Simulation summary

compound; space group; case; theory; remark; result
Ni2Co; P-3m1, trigonal; (0001) surface plane, thickness t = 12.0 Å; DFT-r2SCAN; -; magnetic moment per atom 1.1 μB per atom
Cd2MgSTe2; P3m1, trigonal; vanadium dopant on a Cd site (next to 3 S and 1 Te), site fraction 1/8; PBEsol+SOC; doubtful: the moment doesn't fit the electron count, so bands are partly filled on this k-mesh; "total magnetic moment per cell 2.891 μ_B; maximum site-projected spin moment 2.399 μ_B; largest orbital moment magnitude on any atom 0.067 μ_B"